* t-zirconium oxide, (100) surface, 3.6 Å film: r2SCAN CBM depth below vacuum 2.39 eV [measured: ZrO2 (phase not stated): electron affinity = 2.5 eV]
* chromium silicon telluride, neutral Cr on the Si site in a sheet, 30-atom cell: PBE net magnetic moment of the simulation cell (spin only) 20 Bohr magnetons
* SnMgO2, sheet: HSE06 (remark: doubtful) CBM depth below vacuum 2.88 eV
* nickel, (111) surface, 10.2 Å film: PBE specific surface energy 1.91 J m⁻² [measured: Ni (Fm-3m): mean surface energy = 1.94 J/m² (at melting point, in vacuum, zero creep)]
* TaMoO$_4$ in P2$_1$/c, (001) surface, 5.0 Å film: PBEsol (remark: doubtful: it includes the strain energy of another functional's geometry) specific surface energy 1.58 J m⁻²
* In4ScAlAs4N2 in P3m1: PET-MAD-S 1.6 (machine-learned potential) heat of formation -0.37 eV per atom
* HfTi$_3$O$_8$ in P3m1: MACE-MPA-0 (machine-learned potential) heat of formation -3.23 eV per atom
* beta-indium monoselenide, 2D sheet, 1 layer: PBE+D3(BJ) average distance from each atom to its closest neighbor 2.656 Å, thickness t measured between outermost atomic centres 5.385 Å, unit-cell parameter a 4.013 Å
* InGa2As2Bi in P3m1, (11-20) surface, 6.4 Å film: PBEsol IP 4.64 eV
* MgZnSe2 in R3m, (11-20) surface, 8.1 Å film: RPBE CBM depth below vacuum 3.65 eV
* GaAlNP in P3m1, (11$\bar{2}$0) surface, 3.5 Å film: optB86b-vdW IP 5.67 eV
* ε-Cu$_3$Sn in Pmmn, (100) surface, 4.3 Å film: PET-OMAD-S (machine-learned potential) specific surface energy 1.02 J m⁻²